Simulation summary

Ti8WSb2 (#71), antimony-121 Mössbauer spectra
functional: r2SCAN
Sb isomer shift relative to InSb: 2.81 mm/s
electric quadrupole interaction parameter eQV_zz for antimony: -2.22 mm/s
antimony electric field gradient (V_zz): 5.07 ×10²¹ V/m²
antimony electric field gradient (EFG) asymmetry parameter: 0.95

K2CaYbSb2 (#115), antimony-121 Mössbauer spectra
functional: r2SCAN+rVV10
Sb isomer shift relative to InSb: 1.34 mm/s
electric quadrupole interaction parameter eQV_zz for antimony: -1.85 mm/s
antimony electric field gradient (V_zz): 4.22 ×10²¹ V/m²
antimony electric field gradient (EFG) asymmetry parameter: 0.09

NiSnSb (#31), antimony-121 Mössbauer spectra
functional: r2SCAN
Sb isomer shift relative to InSb: -0.67 mm/s
electric quadrupole interaction parameter eQV_zz for antimony: 5.62 mm/s
antimony electric field gradient (V_zz): -12.8 ×10²¹ V/m²
antimony electric field gradient (EFG) asymmetry parameter: 0.36

IrSbTe (#14), antimony-121 Mössbauer spectra
functional: r2SCAN
Sb isomer shift relative to InSb: 0.47 mm/s
electric quadrupole interaction parameter eQV_zz for antimony: -13.99 mm/s
antimony electric field gradient (V_zz): 31.9 ×10²¹ V/m²
antimony electric field gradient (EFG) asymmetry parameter: 0.12

pyrargyrite (Ag3SbS3) (#161), antimony-121 Mössbauer spectra
functional: r2SCAN
Sb isomer shift relative to InSb: -3.89 mm/s
electric quadrupole interaction parameter eQV_zz for antimony: 10.27 mm/s
antimony electric field gradient (V_zz): -23.4 ×10²¹ V/m²
antimony electric field gradient (EFG) asymmetry parameter: 0.00

AuSb (#63), antimony-121 Mössbauer spectra
functional: r2SCAN+rVV10
Sb isomer shift relative to InSb: -2.42 mm/s
electric quadrupole interaction parameter eQV_zz for antimony: 3.86 mm/s
antimony electric field gradient (V_zz): -8.80 ×10²¹ V/m²
antimony electric field gradient (EFG) asymmetry parameter: 0.64

RuSbPo (P21/c), 121Sb Mössbauer spectrum
functional: r2SCAN
Sb isomer shift relative to InSb: -0.26 mm/s
electric quadrupole interaction parameter eQV_zz for antimony: -13.11 mm/s
antimony electric field gradient (V_zz): 29.9 ×10²¹ V/m²
antimony electric field gradient (EFG) asymmetry parameter: 0.34

MgCu4Sb (F-43m), 121Sb Mössbauer spectrum
functional: r2SCAN
Sb isomer shift relative to InSb: -1.16 mm/s
electric quadrupole interaction parameter eQV_zz for antimony: 0.00 mm/s

NaSr3SbO6 (#167), antimony-121 Mössbauer spectra
functional: r2SCAN
Sb isomer shift relative to InSb: 7.71 mm/s
electric quadrupole interaction parameter eQV_zz for antimony: 0.08 mm/s
antimony electric field gradient (V_zz): -0.174 ×10²¹ V/m²
antimony electric field gradient (EFG) asymmetry parameter: 0.00

Fr2LiInSb2 (#72), antimony-121 Mössbauer spectra
functional: r2SCAN+rVV10
Sb isomer shift relative to InSb: 0.43 mm/s
electric quadrupole interaction parameter eQV_zz for antimony: 9.18 mm/s
antimony electric field gradient (V_zz): -20.9 ×10²¹ V/m²
antimony electric field gradient (EFG) asymmetry parameter: 0.04

Ba2Mn3Sb2O2 (#139), antimony-121 Mössbauer spectra
functional: r2SCAN
Sb isomer shift relative to InSb: 1.39 mm/s
electric quadrupole interaction parameter eQV_zz for antimony: -0.92 mm/s
antimony electric field gradient (V_zz): 2.10 ×10²¹ V/m²
antimony electric field gradient (EFG) asymmetry parameter: 0.21

Ho2SbO2 (I4/mmm), 121Sb Mössbauer spectrum
functional: r2SCAN
Sb isomer shift relative to InSb: -0.48 mm/s
electric quadrupole interaction parameter eQV_zz for antimony: 16.42 mm/s
antimony electric field gradient (V_zz): -37.4 ×10²¹ V/m²
antimony electric field gradient (EFG) asymmetry parameter: 0.00

SbBrO2F6 (#13), antimony-121 Mössbauer spectra
functional: r2SCAN+rVV10
Sb isomer shift relative to InSb: 9.95 mm/s
electric quadrupole interaction parameter eQV_zz for antimony: -0.56 mm/s
antimony electric field gradient (V_zz): 1.28 ×10²¹ V/m²
antimony electric field gradient (EFG) asymmetry parameter: 0.64

Rb4LuSbCl12 (#123), antimony-121 Mössbauer spectra
functional: r2SCAN+rVV10
Sb isomer shift relative to InSb: 4.49 mm/s
electric quadrupole interaction parameter eQV_zz for antimony: 0.72 mm/s
antimony electric field gradient (V_zz): -1.65 ×10²¹ V/m²
antimony electric field gradient (EFG) asymmetry parameter: 0.00

PdAu2Sb6 (P-31m), 121Sb Mössbauer spectrum
functional: r2SCAN+rVV10
Sb isomer shift relative to InSb: -1.94 mm/s
electric quadrupole interaction parameter eQV_zz for antimony: -1.88 mm/s
antimony electric field gradient (V_zz): 4.29 ×10²¹ V/m²
antimony electric field gradient (EFG) asymmetry parameter: 0.94

BiSbO4 (#63), antimony-121 Mössbauer spectra
functional: r2SCAN
Sb isomer shift relative to InSb: 9.20 mm/s
electric quadrupole interaction parameter eQV_zz for antimony: -1.34 mm/s
antimony electric field gradient (V_zz): 3.06 ×10²¹ V/m²
antimony electric field gradient (EFG) asymmetry parameter: 0.63

B2 ScSb, antimony-121 Mössbauer spectra
functional: r2SCAN
Sb isomer shift relative to InSb: -0.17 mm/s
electric quadrupole interaction parameter eQV_zz for antimony: 0.00 mm/s

Mn3Fe2Sb(PO4)6 (P1), 121Sb Mössbauer spectrum
functional: r2SCAN
Sb isomer shift relative to InSb: 9.47 mm/s
electric quadrupole interaction parameter eQV_zz for antimony: -1.94 mm/s
antimony electric field gradient (V_zz): 4.42 ×10²¹ V/m²
antimony electric field gradient (EFG) asymmetry parameter: 0.92

Ba4SbAsO (#107), antimony-121 Mössbauer spectra
functional: r2SCAN+rVV10
Sb isomer shift relative to InSb: 1.28 mm/s
electric quadrupole interaction parameter eQV_zz for antimony: 2.32 mm/s
antimony electric field gradient (V_zz): -5.28 ×10²¹ V/m²
antimony electric field gradient (EFG) asymmetry parameter: 0.00

Ba3Sr2Sb3 (P63/mcm), 121Sb Mössbauer spectrum
functional: r2SCAN+rVV10
Sb isomer shift relative to InSb: 1.14 mm/s
electric quadrupole interaction parameter eQV_zz for antimony: 4.21 mm/s
antimony electric field gradient (V_zz): -9.61 ×10²¹ V/m²
antimony electric field gradient (EFG) asymmetry parameter: 0.12

CaSbO2At (#63), antimony-121 Mössbauer spectra
functional: r2SCAN
Sb isomer shift relative to InSb: -4.79 mm/s
electric quadrupole interaction parameter eQV_zz for antimony: 10.10 mm/s
antimony electric field gradient (V_zz): -23.0 ×10²¹ V/m²
antimony electric field gradient (EFG) asymmetry parameter: 0.16

Ba2SbTeSe5 (Cmc21), 121Sb Mössbauer spectrum
functional: r2SCAN+rVV10
Sb isomer shift relative to InSb: -3.31 mm/s
electric quadrupole interaction parameter eQV_zz for antimony: 5.04 mm/s
antimony electric field gradient (V_zz): -11.5 ×10²¹ V/m²
antimony electric field gradient (EFG) asymmetry parameter: 0.23

Y6RhSb2 (#189), antimony-121 Mössbauer spectra
functional: r2SCAN+rVV10
Sb isomer shift relative to InSb: 1.75 mm/s
electric quadrupole interaction parameter eQV_zz for antimony: 1.24 mm/s
antimony electric field gradient (V_zz): -2.83 ×10²¹ V/m²
antimony electric field gradient (EFG) asymmetry parameter: 0.00

Ba3Sn2Sb2 (C2/m), 121Sb Mössbauer spectrum
functional: r2SCAN+rVV10
Sb isomer shift relative to InSb: 0.63 mm/s
electric quadrupole interaction parameter eQV_zz for antimony: -13.75 mm/s
antimony electric field gradient (V_zz): 31.4 ×10²¹ V/m²
antimony electric field gradient (EFG) asymmetry parameter: 0.01

NaCa3SbO6 (#167), antimony-121 Mössbauer spectra
functional: r2SCAN
Sb isomer shift relative to InSb: 7.96 mm/s
electric quadrupole interaction parameter eQV_zz for antimony: -0.14 mm/s
antimony electric field gradient (V_zz): 0.32 ×10²¹ V/m²
antimony electric field gradient (EFG) asymmetry parameter: 0.00

Cu2Sb2Se5 (#12), antimony-121 Mössbauer spectra
functional: r2SCAN+rVV10
Sb isomer shift relative to InSb: -4.42 mm/s
electric quadrupole interaction parameter eQV_zz for antimony: 7.04 mm/s
antimony electric field gradient (V_zz): -16.1 ×10²¹ V/m²
antimony electric field gradient (EFG) asymmetry parameter: 0.05

Zr10NiSnSb4 (#97), antimony-121 Mössbauer spectra
functional: r2SCAN
Sb isomer shift relative to InSb: 2.23 mm/s
electric quadrupole interaction parameter eQV_zz for antimony: -5.17 mm/s
antimony electric field gradient (V_zz): 11.8 ×10²¹ V/m²
antimony electric field gradient (EFG) asymmetry parameter: 0.91

Li5SbS (#123), antimony-121 Mössbauer spectra
functional: r2SCAN
Sb isomer shift relative to InSb: 2.10 mm/s
electric quadrupole interaction parameter eQV_zz for antimony: -0.60 mm/s
antimony electric field gradient (V_zz): 1.37 ×10²¹ V/m²
antimony electric field gradient (EFG) asymmetry parameter: 0.00

C21H30AgF6Sb (R3), 121Sb Mössbauer spectrum
functional: r2SCAN+rVV10
Sb isomer shift relative to InSb: 9.93 mm/s
electric quadrupole interaction parameter eQV_zz for antimony: 0.12 mm/s
antimony electric field gradient (V_zz): -0.27 ×10²¹ V/m²
antimony electric field gradient (EFG) asymmetry parameter: 0.00

Cs2Rb2BeSb2 (R-3m), 121Sb Mössbauer spectrum
functional: r2SCAN+rVV10
Sb isomer shift relative to InSb: 1.07 mm/s
electric quadrupole interaction parameter eQV_zz for antimony: 1.37 mm/s
antimony electric field gradient (V_zz): -3.12 ×10²¹ V/m²
antimony electric field gradient (EFG) asymmetry parameter: 0.00

BaPd2InSb (P4/nmm), 121Sb Mössbauer spectrum
functional: r2SCAN
Sb isomer shift relative to InSb: 1.00 mm/s
electric quadrupole interaction parameter eQV_zz for antimony: -2.53 mm/s
antimony electric field gradient (V_zz): 5.78 ×10²¹ V/m²
antimony electric field gradient (EFG) asymmetry parameter: 0.00

CaSbF5 (P21/c), 121Sb Mössbauer spectrum
functional: r2SCAN
Sb isomer shift relative to InSb: -7.11 mm/s
electric quadrupole interaction parameter eQV_zz for antimony: 12.86 mm/s
antimony electric field gradient (V_zz): -29.3 ×10²¹ V/m²
antimony electric field gradient (EFG) asymmetry parameter: 0.19